Calculated properties

Within PET-MAD-S 1.6 (machine-learned potential), Zn2Pt4ScYSr2 (C222, no. 21) is found to have a polycrystalline shear wave velocity of 1.724 km/s and a Debye temperature from elastic wave velocities of 205.6 K.
Within DFT-PBEsol, Zn2LiNa3Ge2Se8 (P1, no. 1) is found to have a polycrystalline shear wave velocity of 1.510 km/s and a Debye temperature from elastic wave velocities of 170.8 K.
Ga4PAsSb2 (Pmm2, no. 25) was studied in DFT-PBEsol, where its polycrystalline shear wave velocity equals 2.653 km/s and its Debye temperature from elastic wave velocities equals 300.9 K.
Within DFT-PBEsol, Al7As2Sb5 (R3m, no. 160) is found to have a polycrystalline shear wave velocity of 2.743 km/s and a Debye temperature from elastic wave velocities of 301.8 K.
Within DFT-r2SCAN, BaAs2Sb (C2/m, no. 12) is found to have a polycrystalline shear wave velocity of 1.792 km/s and a Debye temperature from elastic wave velocities of 189.2 K.
Be2Cd3SeS4 (Cm) was studied in DFT-PBEsol, where its polycrystalline shear wave velocity equals 2.452 km/s and its Debye temperature from elastic wave velocities equals 299.1 K.
Within PET-OMAD-S+D3(BJ) (machine-learned potential), Ag2HgSnSeS3 (Cm) is found to have a polycrystalline shear wave velocity of 1.409 km/s and a Debye temperature from elastic wave velocities of 164.7 K.
Within DFT-r2SCAN, GeSi7 (Amm2, no. 38) is found to have a polycrystalline shear wave velocity of 4.983 km/s and a Debye temperature from elastic wave velocities of 600.0 K.
Ga2Co3Sr (P6/mmm, no. 191) was studied in DFT-PBEsol, where its polycrystalline shear wave velocity equals 2.898 km/s and its Debye temperature from elastic wave velocities equals 388.8 K.
Within MACE-MPA-0 (machine-learned potential), SnCdBaO4 (Pmc21, no. 26) is found to have a polycrystalline shear wave velocity of 2.351 km/s and a Debye temperature from elastic wave velocities of 308.9 K.
Al2InNP2 (Cm, no. 8) was studied in DFT-PBEsol, where its polycrystalline shear wave velocity equals 3.586 km/s and its Debye temperature from elastic wave velocities equals 455.5 K.
Within DFT-PBEsol, PbHg2MgTe3S (P1) is found to have a polycrystalline shear wave velocity of 1.112 km/s and a Debye temperature from elastic wave velocities of 117.3 K.